DFT results

crystal & symmetry & method & remark & E_mix (ref. Zr2S and Hf2S, both P-3m1) [meV atom⁻¹] \\
\hline
Hf5Zr3S4 & Cm, No. 8 & r2SCAN+SOC & doubtful: it includes the strain energy of another functional's geometry & 2.974 \\
Hf3ZrS2 & P-3m1 & optB88-vdW & doubtful: it includes the strain energy of another functional's geometry & 0.668 \\